Computed values

Calculations on neutral iodine on the bromine site in tetragonal Sr₂H₂BrI (space group P4mm) (24-atom supercell) with r2SCAN meta-GGA yield a mean outward relaxation of the nearest neighbours around the defect of 0.021 Å and a maximum host-atom displacement Δr_max of 0.086 Å. Calculations on a neutral La-on-Ti antisite (site 1 of 3) in LiLa4Ti3O12 (space group P-1) (40-atom cell) with r2SCAN meta-GGA yield a mean outward relaxation of the nearest neighbours around the defect of 0.272 Å and a maximum host-atom displacement Δr_max of 0.373 Å. Calculations on a neutral iridium vacancy in tetragonal Ba₃Ir₄In₄ (space group I4̄2m) (33-atom supercell) with r2SCAN meta-GGA yield a mean outward relaxation of the nearest neighbours around the defect of 0.077 Å and a maximum host-atom displacement Δr_max of 0.249 Å. With r2SCAN meta-GGA, we obtain for a neutral arsenic vacancy (site 3 of 3) in tetragonal Ga₃As₂Sb (space group P4̄m2) (24-atom supercell) a mean outward relaxation of the nearest neighbours around the defect of -0.149 Å and a maximum host-atom displacement Δr_max of 0.991 Å. With r2SCAN meta-GGA, we obtain for a neutral Sn vacancy in Zr2InSn (space group P4/mmm) (32-atom cell) a mean outward relaxation of the nearest neighbours around the defect of -0.041 Å and a maximum host-atom displacement Δr_max of 0.115 Å. Calculations on a neutral oxygen vacancy in trigonal HfPt₂O₆ (space group P3̄1m) (27-atom supercell) with r2SCAN meta-GGA yield a mean outward relaxation of the nearest neighbours around the defect of -0.009 Å and a maximum host-atom displacement Δr_max of 0.178 Å. Calculations on a neutral silicon vacancy (next to 6 Ni and 3 Ti) in hexagonal TiNiSi (space group P6̄2m) (27-atom supercell) with r2SCAN meta-GGA yield a mean outward relaxation of the nearest neighbours around the defect of -0.108 Å and a maximum host-atom displacement Δr_max of 0.430 Å. Calculations on neutral lanthanum on the barium site in tetragonal BaLaBi (space group I4/mmm) (30-atom supercell) with r2SCAN meta-GGA yield a mean outward relaxation of the nearest neighbours around the defect of -0.086 Å and a maximum host-atom displacement Δr_max of 0.093 Å.